Calculated properties

near-interface oxygen vacancy in a-Al2O3/a-InGaZnO4, 2.4 Å into the amorphous InGaZnO4 from interface 1, total charge 0, reaction: the O vacancy + H2 → 2 H on its cations
functional: HSE06
remark: one path at one site in one model; not checked against measurements
energy of the transition state relative to the neutral site alone and H2 in the gas: 1.15 eV
energy of the final state relative to the neutral site alone and H2 in the gas: -0.35 eV

regular silicon-silicon bond near the interface of SiO2 on Si0.75Ge0.25(001) biaxially strained to match silicon, 1.6 Å into the Si0.75Ge0.25 from interface 1, total charge 0, reaction: Si-Si + H2 → Si-H + H-Si
functional: RPBE
remark: one path at one site in one model; not checked against measurements
energy of the transition state relative to the neutral site alone and H2 in the gas: 2.52 eV
energy of the final state relative to the neutral site alone and H2 in the gas: 1.15 eV